DFT results

crystal & symmetry & theory & bulk modulus B [GPa] \\
\hline
CdBa$_{2}$Se$_{3}$ & Pnma, orthorhombic & r2SCAN+rVV10 & 41 \\